Calculations on interstitial O complexed with interstitial C in Si (silicon) (charge +1, spin 1/2, about Cs symmetry, nucleus: Si with 1 O at 1.77 Å, 1 C at 1.82 Å and 3 Si at 2.32 to 2.59 Å, 1.82 Å from the atom with the most spin, mean of 2 alike) with hybrid DFT (HSE06) (remark: sensitive to the k-mesh; rough, as it's sensitive to the k-mesh; the isotropic part lacks core polarization) yield an isotropic hyperfine constant a(²⁹Si) of 40.0 MHz and a b(²⁹Si) (A∥ = a + 2b) of 0.91 MHz.

Calculations on a Zn atom (bonded to 4 O; 3.94 Å from the defect) at an O vacancy holding one H (charge -1; as H on metal; the missing O was bonded to 2 In and 1 Ga; nearest metals Ga at 1.5 Å, In at 1.8 Å, In at 2.3 Å, Zn at 3.1 Å and Zn at 3.2 Å) in melt-quenched amorphous InGaZnO₄ (quench rate 3 K/ps) with DFT (r2SCAN) (remark: not checked against measurements; a learned potential made the glass; it may ionize in a larger cell; metals trap two of the electrons, and in HSE06 such forms are almost never as stable as charge +1; without the cell's charged background, about 0.2 eV higher per unit of positive charge; with the core hole its sign may differ) yield an initial-state Zn 1s core-level binding energy shift relative to the Zn average in the defect-free film of 0.42 eV and a defect-induced initial-state shift in the Zn 1s binding energy of the same atom of -0.04 eV.

With DFT (r2SCAN), we obtain for diffusion of interstitial Ru in zinc blende boron nitride (path: the lowest for long-range travel, charge +1) (remark: a rival form or path lies close; not checked against measurements) a lowest eigenvalue of the saddle-point elastic dipole tensor relative to the orientation-averaged ground state (positive for lattice expansion) of -27.4 eV, a ΔP_2 (ΔP_1 ≤ ΔP_2 ≤ ΔP_3), principal values of the saddle-point elastic dipole minus the orientation-averaged ground-state dipole, positive = expansive of 2.1 eV and a largest principal value of the saddle-point elastic dipole tensor relative to the orientationally averaged ground-state dipole tensor (positive for lattice expansion) of 13.7 eV.

Calculations on substitutional Ce on the Al site at the 180° domain wall lying in the (112̄0) plane of wurtzite AlN (armchair-type IDB, defect with net charge +1e, defect coverage of one per 107 Å², planar wall displacement) with r2SCAN on r2SCAN+rVV10 geometries (remark: not checked against measurements) yield a DW migration barrier, defect-free, same wall area of 2.048 eV.

Calculations on Ru(C6H6)(chd) adsorbed on Ru(0001) precovered with 1.3 chd per nm² (1.59 nm² cell, chd: 1,3-cyclohexadiene) with r2SCAN+rVV10//rev-vdW-DF2 (remark: the same calculation in rev-vdW-DF2 missed its lab check on clean surfaces; the search may have missed a lower arrangement of the layer) yield an adsorption energy E_ads (negative = bound) of -1.52 eV and a weakening of adsorption relative to the clean surface (positive if weaker) of 0.63 eV.

With harmonic transition-state theory on rev-vdW-DF2, we obtain for the loss of one H atom from adsorbed HCOOH to the Mo(110) surface, leaving HCOO* and H*, at a fluorine precoverage of 7.1 atoms per nm² (in-plane cell area 1.12 nm²) (remark: this method missed its lab check on clean surfaces' barriers; the layer rearranges into a higher form than its reference, and a lower one may exist; any barrier to entering the layer is left out; further bonds break past the saddle) a log10 of the reactive sticking coefficient at 300 °C, neglecting site blocking by the layer of 0.0.

With PBEsol ΔSCF on r2SCAN+rVV10 geometries, we obtain for an I atom (no bond to the surface; accepting 3 H bonds from O) of reacted HI (split into I (with no bond to the surface) and H (on O)) on hydroxylated α-Al2O3(0001), with 15.3 bridging OH per nm² (coverage 0.73 per nm²) (remark: not checked against measurements; other products may be lower) an I 3d5/2 BE shift (reference: I attached to H in HI vapor) of -4.79 eV.

With ωB97X-D3(BJ), we obtain for gaseous Ir(dmae)⁻ (quartet, anion of: (2-dimethylaminoethoxo)iridium) (remark: a ground state's spin is unsure) a ZPE of 3.905 eV.

With hybrid DFT (HSE06), we obtain for Cl_S point defect in suspended monolayer 1T-SnS₂ (remark: a shallow level, mostly set by the cell's size; depends on the cell's size; such values missed their lab check) an ε(+/0) − E_v of 2.09 eV, an E_c − ε(+/0) of 0.43 eV and an ε(+1/0) − E_vac of -5.35 eV.

Calculations on an Al atom occupying an Ta site in amorphous Cu₅₀Ta₅₀ (site average) with PBEsol on r2SCAN geometries (remark: not checked against measurements; a learned potential made the glass; only 2 sites gave a value) yield an energy of substitution with Al and Ta chemical potentials taken from the bulk elements of -0.40 eV.

With ωB97M-V//ωB97X-D3(BJ), we obtain for gas-phase elimination of an atomic iodine anion from RuI₂(CO)₂⁻ to leave RuI(CO)₂ (remark: not checked against measurements) a dissociation energy D_0 of 2.22 eV.

Calculations on a C atom (in C8H24N4Ta; bonded to 3 H and N; one of 8 alike) of reacted Ta(NMe2)5 (split into C8H24N4Ta (on O) and C2H6N (on Si)) on dehydrated amorphous SiO₂ surface exposing strained silicon atoms and bearing 1.4 free OH groups per square nanometer (coverage 0.69 × 10¹⁴ cm⁻²) with PBEsol ΔSCF on r2SCAN+rVV10 geometries (remark: not checked against measurements; one small patch, and a learned potential made the glass; the surface is metastable, as it has a lower form; other products may be lower) yield a core-level C 1s binding-energy shift (relative to C bonded to 3 H and N in gaseous Ta(NMe2)5) of 0.19 eV.

Calculations on polar orthorhombic ZrO₂ (space group Pca2_1) with 12.5% of the cations replaced by Y and 12.5% by Nb (fully relaxed, single Zr₂₄Y₄Nb₄O₆₄ SQS) with DFT (LDA) (remark: not checked against measurements) yield a B_VRH of 209 GPa and a Hill shear modulus, G_H of 103 GPa.

Calculations on w-AlN:In with In at 33.3% of cation sites (fully relaxed, one Al₃₂In₁₆N₄₈ SQS, lowest unconstrained polarization switching pathway found for 48 f.u.) with r2SCAN+rVV10 yield an average volume per cation in the transition-state structure of 24.42 Å³, a c/a at the transition state of 1.643 and a computed band gap (at the transition state) of 2.02 eV.

Calculations on the reaction [C4H10O3P]H* + MoCl5 → [C4H10O3P]MoCl4* + HCl at a full inhibitor layer of butylphosphonic acid (bound by BuPO3H2 + OH* → PC4H10O3* + H2O; 3.3 per nm²) on amorphous HfO₂ with 6.7 OH/nm² (1.19 nm² surface unit cell, gas-phase pressure of 10 Pa) with transition-state theory on HSE06-D3(BJ)//r2SCAN+rVV10 (remark: not checked against measurements; an unconfirmed saddle; one patch of a glass that a learned potential made; with estimated vibrations) yield a log k (base 10, k in s⁻¹) for the surface reaction from the adsorbed state at 400 °C of 5.8.

With DFT (r2SCAN), we obtain for B-doped zinc-blende Al₀.₇₅Sc₀.₂₅N (2.08% of cations replaced) (fully relaxed, single Al₃₅Sc₁₂BN₄₈ SQS) (remark: not checked against measurements) an a-axis lattice constant of 4.480 Å.

With r2SCAN+rVV10, we obtain for an F atom (bonded to 3 Rh of the surface) of the adsorbed product of the step MoF6 → MoF5* + F* on clean Rh(111) (coverage 1.01 × 10¹⁴ cm⁻²) (remark: the product may have lower forms) a smallest r(F–Rh) to a substrate atom of 2.20 Å, a d_max(F–Rh_surf) of 2.25 Å and a height z (z = 0 at the top heavy atom of the adsorbate-free surface) of 1.6 Å.

With r2SCAN+rVV10, we obtain for a surface N atom (bonded to 2 Si, and to Zr of the adsorbate; 1.4 Å below the adsorbate-free surface's top heavy atom) beside the adsorbed product of the step N-ZrCl3* + NH3 → N-ZrCl2(NH2)* + HCl (earlier: ZrCl4 binds at N-H and loses Cl as HCl) on (0001) surface of β-Si₃N₄ with NH₂ and NH coverages of 6.0 and 6.0 nm⁻² (coverage 0.67 × 10¹⁴ cm⁻²) (remark: the product may have lower forms) a min. N-Si bond distance of 1.69 Å, a maximum N–Si bond length of 1.70 Å and a N–Zr(ads) bond length of 2.16 Å.

Calculations on Al–acac bond breaking (Al(acac)I* → AlI* + acac*) on the Al/Rh-terminated RhAl(110) slab (acac: acetylacetonate) with harmonic transition-state theory on RPBE//rev-vdW-DF2 (remark: a pose with a barely broken bond is lower) yield a log₁₀ of the forward rate constant k_f (s⁻¹) at 200 °C of -5.8, a log₁₀ of the forward rate constant k_f (s⁻¹) at 300 °C of -2.4 and a log₁₀ of the forward rate constant k_f (s⁻¹) at 400 °C of -0.1.

With hybrid DFT (HSE06), we obtain for Mg migration by the interstitial mechanism in wurtzite GaN [P63mc] (path: the lowest for long-range travel, charge +2) (remark: not checked against measurements) a migration energy barrier of 2.10 eV.

Calculations on an isolated system of one neutral nickel atom and one neutral strontium atom (lowest-energy spin-unrestricted solution found) with scalar-relativistic r2SCAN yield a net number of unpaired spins at a separation of 0.6 Å of 2, a net number of unpaired spins at a separation of 0.7 Å of 0.00, a net number of unpaired spins at a separation of 0.8 Å of 0.00, a net number of unpaired spins at a separation of 0.9 Å of 0.00, a net number of unpaired spins at a separation of 1 Å of 0.00 and a net number of unpaired spins at a separation of 1.1 Å of 0.00.

Calculations on W-substituted Al₃Ti(110) (Al-terminated, one Al → W, site depth 1.1 Å) with r2SCAN+rVV10 on rescaled rev-vdW-DF2 geometries (remark: the same calculation in rev-vdW-DF2 missed its lab check on pure metals) yield a substitution energy E_sub (W on the Al site, elemental solid reference states) of 0.97 eV and an energy of segregation from the corresponding site 4.0 Å deep to this site (negative if favorable) of -0.19 eV.

Calculations on CH2CNH adsorbed on Si-terminated TaSi2(10-12) with rev-vdW-DF2 yield a d(C_ads–Ta_surf), shortest of 2.48 Å, a d(C_ads–Si_surf), shortest of 1.91 Å, a d(N_ads–Si_surf), shortest of 1.87 Å, a d(N_ads–Ta_surf), shortest of 2.33 Å, an internal C-H bond length of the adsorbate of 1.09 Å and an adsorbate C–C bond length of 1.39 Å.

Calculations on the aqueous cleavage of the Ti-N bond of Ti(NH2)3-NHTi(NH2)3 (a cluster model of a nitrogen-rich nitride of Ti) by OH⁻ (3 extra explicit H2O, [etchant] = 1 M, hydrolysis pathway) with PBE0-D3(BJ)/SMD//B3LYP-D4 (remark: this method missed its lab check; the metal has fewer neighbors than in many solids, so may react far more easily than its film; the metal may hold too few waters; ωB97M-V's barriers on metals are below measured ones; forms with a further bridge, which can be much lower, were left out) yield a Δ‡G at 25 °C (greatest increase from the reactants or any preceding local minimum) of 24.8 kJ mol⁻¹ and a base-10 logarithm of the per-bond Eyring rate in s⁻¹ at 25 °C and an etchant concentration of 1 mol L⁻¹ of 8.4.

With HSE06 on r2SCAN geometries, we obtain for an H atom (neighbours Ga at 1.53 Å (which has 3 O); nearest O at 2.14 and 2.80 Å) at an O vacancy holding one H (charge -1; as H on metal; the missing O was bonded to 1 Ga and 2 Zn; nearest metals Zn at 1.6 Å, Ga at 1.6 Å, Zn at 2.2 Å, Zn at 2.6 Å and In at 3.3 Å) in amorphous 2:1:1 indium-gallium-zinc oxide (remark: such values missed their lab check, which had only other elements; a learned potential made the glass; the structure isn't a minimum in HSE06; it may ionize in a larger cell; metals trap two of the electrons, and in HSE06 such forms are almost never as stable as charge +1) an electric quadrupole coupling constant C_Q of the ²H nucleus of 0.079 MHz and an electric field gradient asymmetry parameter of 0.12.

Calculations on the surface reaction CH₃N(CH₂)CH₃_ads → CH₃N(CH)CH₃_ads + H_ads on NiAl(110), Al/Ni termination with rev-vdW-DF2 (remark: this method missed its lab check) yield a transition-state energy relative to the adsorbed reactant of 0.70 eV.

Calculations on wurtzite AlN co-doped with Ca (16.7% of cation sites) and Hf (16.7% of cation sites) ((0001) layer biaxially strained by +2%, one quasi-random Al₃₂Ca₈Hf₈N₄₈ structure, one polar domain) with DFT (r2SCAN) (remark: not checked against measurements) yield an elastic stiffness C11 of 254 GPa, an elastic stiffness C12 of 115 GPa, an elastic stiffness C13 of 107 GPa, an elastic stiffness C33 of 190 GPa and an elastic stiffness C44 of 94 GPa.

Calculations on SrBi3 [Pm-3m] (r2SCAN structure) with r2SCAN + spin-orbit coupling + Boltzmann transport with a constant relaxation time (remark: the same calculation in r2SCAN missed its lab check on Hall coefficients for a constant mean free path; without dispersion, so weakly bound layers or chains may lie too far apart) yield an ordinary Hall coefficient R_0 in the weak-field limit at 295 K (negative for electron-like carriers) of 2.84 ×10⁻¹⁰ m³/C.

With r2SCAN+rVV10 with PBEsol's Born charges and ε∞, we obtain for perovskite-phase SrTiO₃ ((001) film at +2% biaxial strain, space group Ima2, pseudocubic axes a ≤ b, single domain at 0 K and fixed strain) (remark: this method missed its lab check; the cell is polar, so this may be a frozen ferroelectric's response; omits the quantum motion that keeps real SrTiO3 non-polar) a directionally averaged static relative permittivity ε_r of 77.0, a static dielectric constant ε_s normal to the film plane of 96.6, an ε_a(0) of 67.2, a zero-frequency dielectric constant for E ∥ b of 67.2 and a zero-frequency relative permittivity for E ∥ c of 96.6.

Calculations on an In atom (neighbours O at 2.10, 2.13, 2.13, 2.20, 2.26 and 2.34 Å; nearest metal Zn at 3.07 Å; 4.94 Å from the defect) at an O vacancy (charge +1; the missing O was bonded to 1 In and 2 Zn; nearest metals Zn at 1.8 Å, In at 1.8 Å, Zn at 1.9 Å, Ga at 3.5 Å and Ga at 3.7 Å) in amorphous 1:2:1 indium-gallium-zinc oxide with HSE06 on r2SCAN geometries (remark: a learned potential made the glass; this form is never the stable one in HSE06) yield a s contribution to the local spin moment in the PAW sphere of 0.002 electrons, a p contribution to the atom's net spin in its projector augmented-wave (PAW) sphere of 0.001 electrons and a net spin of d character in the atom's projector augmented-wave sphere of 0.000 electrons.

Calculations on an H atom (neighbours Ga at 1.57 Å (which has 3 O), Zn at 1.77 Å (4 O); nearest O at 2.30 and 2.52 Å; H at 2.03 Å) at an O vacancy holding two H (charge 0; as two H on metals; the missing O was bonded to 3 Ga; nearest metals Ga at 1.8 Å, Ga at 2.0 Å, Ga at 2.4 Å, Ga at 2.8 Å and Zn at 3.2 Å) in amorphous In-Ga-Zn oxide (In:Ga:Zn = 1:4:1) with DFT (r2SCAN) (remark: such values missed their lab check, which had only other elements; a learned potential made the glass) yield an electric quadrupole coupling constant C_Q of the ²H nucleus of 0.097 MHz and an electric field gradient asymmetry parameter of 0.13.

With r2SCAN ΔSCF on r2SCAN+rVV10 geometries, we obtain for an N atom (bonded to 2 C and Ta, and to Ru of the surface; one of 2 alike) of intact adsorbed Ta(NMe2)5 on RuAl(110) (clean surface) (coverage 1.00 × 10¹⁴ cm⁻²) (remark: its lab check passed, but had no case like this; at best metastable, as a reacted form is lower) a N 1s core-level binding energy relative to E_F (calibrated against one experimental peak) of 398.51 eV.